Simulation summary

r2SCAN run on CaTi2Ir3 in P4/mmm finished: formation energy per atom = -0.83 eV/atom
PBE0+SOC run on AlGaAg2Se4 in I-42m finished: calculated band-gap energy = 1.87 eV
HSE06 run on Sn7Ge3PbSi in P3m1, under an applied pressure of 4.5 GPa finished: volume = 28.8 Å^3/atom
SOGGA run on Ga3NiLa in I4mm finished: formation energy per atom = -0.66 eV/atom